{"compound": "a Ge dangling bond (backed by two Ge and one Si) with added OH near the interface of SiO2 on relaxed Si0.25Ge0.75(001)", "system": "0.5 Å into the Si0.25Ge0.75 from interface 2", "method": "TASK", "remark": "one site in one model; a metastable level in HSE06; a lower structure may be missing; the passivant doesn't stay bonded at the defect; the defect moves or rebonds away from this site; its rebonding leaves an atom further out short of a bond; its depth differs with its charge; the same calculation in HSE06 missed its lab check", "-1/-2 trap level above the Si₀.₂₅Ge₀.₇₅ valence band edge [eV]": 0.56}